Calculated properties

r2SCAN predicts that AcInO3 (space group Imma, No. 74) has an acceptor ionisation energy in the hydrogen-like model of 41.2 meV, an orbit radius of an acceptor-bound hole in the hydrogenic model of 5.9 Å, an ionisation energy of a hydrogen-like donor of 6.4 meV, a hydrogenic donor radius of 35.9 Å and a static relative permittivity ε_r screening a point charge of 32.3.